Simulation summary

r²SCAN with HSE06's shift run on amorphous 53ZnO·30GeO2·17SnO2 (remark: a learned potential made the glass) finished: RI at 633 nm = 1.931
r²SCAN with HSE06's shift run on a-B22C8N22H48 (mass density 1.651 g cm⁻³) (remark: a learned potential made the glass; this method failed a lab check: refractive index) finished: RI at 633 nm = 1.829
r²SCAN with HSE06's shift run on amorphous 63.1ZnO·29.9SiO2·7Ga2O3 (remark: a learned potential made the glass) finished: RI at 633 nm = 1.781
r²SCAN with HSE06's shift run on a-B20C80 (mass density 3.182 g cm⁻³) (remark: a learned potential made the glass; this method failed a lab check: refractive index) finished: RI at 633 nm = 3.110